Calculated properties

Crystal, Space group, Functional, Remark, ΔE_mix vs. Pna21 LiGaO2 and Pna21 LiAlO2 [meV per atom]
Li2AlGaO4 (lithium aluminum gallium oxide), Pc, r2SCAN+rVV10, doubtful: it includes the strain energy of another functional's geometry, 2.578